Within optB88-vdW, Al3Ir2RhRu3Ti3 (Imm2) (remark: doubtful: it includes the strain energy of another functional's geometry) is found to have an E_mix (ref. TiRuRhAl and TiRuIrAl, both F-43m) of 0.486 meV/atom.